{"compound": "MgRuRhBi", "space_group": "F-43m", "method": "r2SCAN meta-GGA", "formation energy [eV per atom]": -0.09}
{"compound": "Br4 Ti1 Zr1", "space_group": "Pmn2₁, No. 31", "method": "r2SCAN+D3", "volume [Å³ per atom]": 24.7}
{"compound": "K2 Na3 Te3", "space_group": "I4/m, No. 87", "method": "HSE06 hybrid DFT", "calculated band gap [eV]": 0.70}
{"compound": "NaVWO6", "space_group": "Cm", "method": "DD-r2SCANH with spin-orbit coupling", "calculated band gap [eV]": 5.61}
{"compound": "Na2MnCl5", "space_group": "C2/m", "method": "r2SCAN+U", "largest atomic moment [μB]": 3.76, "magnetisation [T]": 0.00, "lead of parallel spins over the best other order [meV per magnetic atom]": -29}
{"compound": "O2 Zr1", "space_group": "P4₂/nmc, No. 137", "method": "r2SCAN meta-GGA", "calculated gap's slope with the logarithm of the volume [eV]": -0.77, "gap's slope with pressure [meV per GPa]": 4.3, "calculated least direct gap's slope with the logarithm of the volume [eV]": -1.05}
{"compound": "Cs1 Cu1 Se3", "space_group": "C2/c, No. 15", "method": "r2SCAN meta-GGA", "remark": "the crystal is unstable", "energy given off on taking up O2 [eV per molecule]": 5.71}
{"compound": "BaP2N4", "space_group": "F-43m", "method": "DD-r2SCANH with spin-orbit coupling", "excess of the least direct gap over the band gap by DD-r2SCANH [eV]": 0.02}
{"compound": "Cu2 Se4 Sn1 Zn1", "space_group": "I4̄2m, No. 121", "method": "r2SCAN meta-GGA", "bulk modulus [GPa]": 64}
{"compound": "Ca1 Os2 P2", "space_group": "I4/mmm, No. 139", "system": "NM calculation", "method": "r2SCAN+rVV10", "density [g/cm³]": 10.02, "cohesive energy [eV/atom]": 6.03, "states at Fermi level [per eV per atom]": 0.26}
{"compound": "Ca16 O24 Pd3 Sn1", "space_group": "R3̄, No. 148", "method": "r2SCAN meta-GGA", "formation energy [eV per atom]": -2.61}
{"compound": "Cl5 Te1 W2", "space_group": "C2/m, No. 12", "method": "r2SCAN+rVV10", "net magnetic moment [μB per atom]": 0.00}